Computed values

[PBEsol+D3(BJ)] CaAl₂SiO₆ [No. 9]: theoretical max. energy gap near E_F = 4.759 eV, theoretical HOMO-LUMO gap = 4.759 eV
[optPBE-vdW] V-Pd-Cu compound VPd₆Cu₅ [No. 65], (010) face, 17.5 Å film: DOS near E_F (about ±0.2 eV) = 0.588 states/eV per atom
[PBEsol] Au3Ag3Al2 [P-62m]: DOS near E_F (about ±0.4 eV) = 0.217 states/eV per atom
[LDA] TaMnB4 [P6/mmm]: DOS near E_F (about ±0.4 eV) = 0.325 states/eV per atom, largest local spin magnetic moment μ_spin = 1.828 μB
[rVV10] cobalt palladium platinum selenide (CoPdPt₂Se₆) [No. 148] (remark: doubtful: it includes the strain energy of another functional's geometry): excess enthalpy over a mechanical mixture of R3̄ CoPd₃Se₆ and R3̄ CoPt₃Se₆ = -42.90 meV atom⁻¹
[AM05] Sr₄BiTe₂Br (100) [No. 139], 9.9 Å film: E_vac − E_VBM = 3.12 eV
[PBEsol] W-Mo-Co compound W₂Mo₂Co [No. 8]: atomic volume = 14.6 Å³ per atom
[PBEsol+SOC] niobium iron boride (Nb₂FeB₂) [No. 127]: theoretical electronic band gap = 0.00 eV